DFT results

MgCuPtAl (space group F-43m) by HSEsol => density of states N(E) averaged over approximately EF ± 0.2 eV 0.242 states/eV per atom, Fermi-surface average of vF 12.76 10⁵ m/s